Computed values

| compound | symmetry | case | method | remark | smallest-magnitude principal value of the ⁶⁹Ga hyperfine tensor [MHz] | middle principal value of A(⁶⁹Ga) by magnitude [MHz] | ⁶⁹Ga principal hyperfine coupling constant (largest in magnitude) [MHz] |
|---|---|---|---|---|---|---|---|
| wurtzite GaN | - | Pt incorporated on the Ga sublattice, charge +1, spin 1, about Cs symmetry, nucleus: Ga with 4 N at 1.94 to 1.95 Å, 3.28 Å from the atom with the most spin, mean of 2 alike | HSE06 | the ground state is unsure; rough, as it's sensitive to the k-mesh; the isotropic part lacks core polarization | -8.43 | -10.9 | -12.9 |
| β-Ga2O3 | C2/m | Li on Ga's site, charge 0, spin 1, on the Ga site with 4 O at a mean 1.84 Å, about C1 symmetry, nucleus: Ga with 6 O at 1.93 to 2.06 Å, 2.02 Å from the atom with the most spin, mean of 2 alike | HSE06 | the isotropic part lacks core polarization | -32.0 | -32.2 | -33.3 |
| zinc blende GaP | - | Au incorporated on the Ga sublattice, charge -1, spin 1/2, about Cs symmetry, nucleus: Ga with 4 P at 2.32 to 2.37 Å, 5.95 Å from the atom with the most spin | HSE06 | the isotropic part lacks core polarization | 32.4 | 32.5 | 44.8 |